Calculated properties

formula	symmetry	experiment	theory	result
rhombohedral CaYbSbI	R3m, rhombohedral	-	HSE06	calculated minimum direct band gap 1.70 eV; calculated band gap in the presence of spin-orbit coupling 1.05 eV; calculated lowest direct energy gap with spin–orbit effects 1.21 eV
Ag3ReCl7	Cm	-	HSE06	calculated minimum direct band gap 2.78 eV
triclinic C12H14N2O3	P-1, triclinic	-	HSE06	calculated minimum direct band gap 2.77 eV; calculated band gap in the presence of spin-orbit coupling 2.74 eV
monoclinic C8H5CrNO3	P21/c, monoclinic	-	HSE06	calculated minimum direct band gap 3.89 eV; calculated band gap in the presence of spin-orbit coupling 3.88 eV
orthorhombic sodium strontium indium bromide (NaSrInBr4)	Imma, orthorhombic	-	HSE06	calculated minimum direct band gap 3.82 eV; calculated band gap in the presence of spin-orbit coupling 3.49 eV
CuSe2Cl	P21/c	optical gap = 1.6 eV (single crystal, 298 K, spectral reflectance)	HSE06	calculated minimum direct band gap 1.65 eV; calculated band gap in the presence of spin-orbit coupling 1.53 eV
CrP3O9	Cc	-	HSE06	calculated minimum direct band gap 5.26 eV
tetragonal Na2LiAsS4	I-42m, tetragonal	-	HSE06	calculated minimum direct band gap 2.72 eV; calculated band gap in the presence of spin-orbit coupling 2.70 eV
monoclinic cesium copper neptunium selenide (Cs2Cu2NpSe4)	C2/m, monoclinic	-	HSE06	calculated minimum direct band gap 1.49 eV
rhombohedral Cm2H4Te	R-3m, rhombohedral	-	HSE06	calculated minimum direct band gap 2.56 eV; calculated band gap in the presence of spin-orbit coupling 1.93 eV
orthorhombic Na2V3O5(PO4)2	Pccn, orthorhombic	-	HSE06	calculated minimum direct band gap 2.54 eV
triclinic Ba2CuMgMn2F14	P-1, triclinic	-	HSE06	calculated minimum direct band gap 3.69 eV
monoclinic C4H9FeN2O2S	C2/m, monoclinic	-	HSE06	calculated minimum direct band gap 3.44 eV
tetragonal strontium manganese oxide (Sr3Mn2O7)	I4/mmm, tetragonal	-	GW (G0W0@r2SCAN)	calculated minimum direct band gap 2.58 eV; calculated band gap in the presence of spin-orbit coupling 2.56 eV; quasiparticle weight at the valence band maximum 0.69; Z factor at the conduction band edge 0.70
Pb3TeO6	R-3	-	HSE06	calculated minimum direct band gap 3.35 eV; calculated band gap in the presence of spin-orbit coupling 3.01 eV; calculated lowest direct energy gap with spin–orbit effects 3.18 eV
monoclinic Rb2B2Se7	C2/c, monoclinic	-	HSE06	calculated minimum direct band gap 2.90 eV; calculated band gap in the presence of spin-orbit coupling 2.81 eV
monoclinic copper phosphide (Cu3P11)	Cm, monoclinic	-	HSE06	calculated minimum direct band gap 1.79 eV; calculated band gap in the presence of spin-orbit coupling 1.39 eV
tetragonal barium hafnium sulfide (Ba3HfS5)	I4/mcm, tetragonal	-	HSE06	calculated minimum direct band gap 2.43 eV; calculated band gap in the presence of spin-orbit coupling 2.42 eV; calculated lowest direct energy gap with spin–orbit effects 2.42 eV
trigonal cesium lithium platinum chloride (CsLiPtCl6)	P312, trigonal	-	HSE06	calculated minimum direct band gap 3.53 eV; calculated band gap in the presence of spin-orbit coupling 3.41 eV; calculated lowest direct energy gap with spin–orbit effects 3.41 eV
monoclinic sodium uranium sulfide (Na2U3S8)	C2/m, monoclinic	-	HSE06	calculated minimum direct band gap 0.35 eV
orthorhombic lithium chromium oxide (Li2CrO2)	Immm, orthorhombic	-	HSE06	calculated minimum direct band gap 3.46 eV
LiAgZrSe3	P21/m	-	HSE06	calculated minimum direct band gap 1.60 eV; calculated band gap in the presence of spin-orbit coupling 1.51 eV
orthorhombic Cs2CdI3Br	Immm, orthorhombic	-	r2SCAN+rVV10	calculated minimum direct band gap 2.44 eV; calculated band gap in the presence of spin-orbit coupling 2.04 eV
triclinic cobalt ruthenium fluoride (CoRuF6)	P1, triclinic	-	HSE06	calculated minimum direct band gap 2.49 eV